Computed values

At the harmonic transition-state theory on RPBE//rev-vdW-DF2 level, *CH3C(O)2CHC(C)O + *O → *CH3C(O)2CC(C)O + *OH on Mo(110) shows a common logarithm of the rate constant of the forward reaction in s⁻¹ per site, at 200 °C and unit coverages of -8.8, a common logarithm of the rate constant of the forward reaction in s⁻¹ per site, at 300 °C and unit coverages of -4.9, a common logarithm of the rate constant of the forward reaction in s⁻¹ per site, at 400 °C and unit coverages of -2.2 and a log₁₀(k_−1/s⁻¹), reverse step, per site with θ = 1 for each reacting adsorbate, T = 300 °C of 6.0.